Computed values

crystal, symmetry, functional, remark, magnetic moment per atom [μ_B/atom]
Ba2 Ge3 Ru3, P6₃/mcm, r2SCAN+rVV10, -, 0.00
Ni1 Pt2 Ta1, Pmmn, DFT-r2SCAN, -, 0.00
N2 Si1 Yb1, I4̄2d, DFT-r2SCAN, -, 0.00
Al4 C15 Si12, I4̄3m, DFT-HSE06, -, 0.00
Pd2 Sb1 Te2, P6₃/mmc, DFT-r2SCAN, -, 0.00
Ga1 Ni2 Si3, Pn3̄m, revTPSS, -, 0.00
Hf4 Mg1 O9, I4̄, DFT-r2SCAN, -, 0.00
Rb2 S4 Zn3, Ibam, r2SCAN+rVV10, -, 0.00
SrO, P4/mnc, DFT-r2SCAN, -, 0.00
scandium chromite, R3c, DFT-HSE06, -, 0.00
F8 Ni1 Sn1, P1̄, r2SCAN+rVV10, -, 0.00
C5 Ti2 V4, P2/m, DFT-r2SCAN, -, 0.00
Cu3PSe4, I-42m, DFT-r2SCAN, -, 0.00
Au6 Cd12 Hg2 Pd5 Rh2, Cmmm, DFT-r2SCAN, -, 0.00
Ca2 Mn2 O9 Y2, P321, DFT-HSE06, the magnetic order is undecided, 0.13
tetragonal BaO2, I4/mmm, r2SCAN+rVV10, -, 0.00